Calculated properties

tetragonal YRh2B2C (space group #139) was studied in r2SCAN, where its atomic volume equals 12.2 Å³/atom.
Within LAK, orthorhombic Si2S (space group #63) (at 2 gigapascals) is found to have a computed Eg of 0.45 eV.
Within HSE06, orthorhombic AlB2N3 (space group #44) (at 20 gigapascals) is found to have a computed direct band gap of 4.815 eV.
orthorhombic TiAg (space group #51) (ε_biax = -2.4% in the (010) plane) was studied in r2SCAN (remark: without LO-TO splitting), where its top zone-centre optical mode equals 241 cm⁻¹.
Experimentally, Li2O (Fm-3m) has a density of 2.013 g/cm³ (given as specific gravity). anticotunnite Li2O was studied in r2SCAN, where its unit-cell parameter a equals 5.055 Å, its lattice parameter b equals 3.090 Å, its c lattice constant equals 5.813 Å, its mass density equals 2.186 g/cm^3, its mean NN distance equals 1.939 Å and its shortest bond length from Li to its first coordination sphere equals 1.938 Å.
cubic ZrCoNi4 (space group #216) (at 2.5 gigapascals) was studied in LDA (VWN), where its total magnetic moment per atom equals 0.37 μB/atom.
Within r2SCAN, cubic MgYCu2 (space group #225) is found to have a bulk modulus of 75 GPa.
Within PET-MAD-S 1.6 (machine-learned potential), tetragonal InGaAl2N4 (space group #111) is found to have an atomic volume of 11.8 Å³/atom.
MoRuIrO6 (space group P3m1) (+1% biaxial strain in the (0001) plane) was studied in r2SCAN, where its lowest ω_opt(Γ) (< 0 if imaginary) equals 148.1 cm⁻¹.
Within r2SCAN, tetragonal ScAgS2 (space group #113) is found to have a computed Eg of 0.97 eV.
tetragonal Ba4PBiO (space group #107) was studied in PBEsol, where its θD from elastic constants equals 180.8 K.
Within PET-OMat-S+D3(BJ) (machine-learned potential), trigonal ScInGaAl3P6 (space group #143) is found to have a shear modulus (VRH average) of 28.90 GPa, a modulus of elasticity (Hill average) of 77.12 GPa, a highest zone-center phonon frequency of the computed cell of 411.4 cm⁻¹, an energy of mixing ΔE_mix (reference states: In2GaAl3P6 and Sc2GaAl3P6, both in space group P31m) of 2.449 meV per atom, a VRH Poisson's ratio of 0.334 and a polycrystalline longitudinal sound velocity of 6.088 km s⁻¹.